Calculated properties

PBE run on WHfTe4, sheet finished: formation energy = -0.31 eV per atom